Simulation summary

Q: What does r2SCAN+rVV10 give for the band of the O-H stretch of hydrogen-bonded OH bonded to Si (the 3rd highest in wavenumber of 3 such; one mode per cell) at the reacting site after the step O-H* + SiMe3(OMe) → O-SiMe2(OMe)* + CH4 on amorphous SiO2 with a surface OH density of 4.1 nm⁻² (1.5 nm² per periodic cell) (remark: such values missed their lab check in r2SCAN+rVV10; one small patch, and a learned potential made the glass; the product may have lower forms)?
A: The harmonic frequency ω is 3189 cm⁻¹ and the ν̃_harm with H replaced by ²H is 2333 cm⁻¹.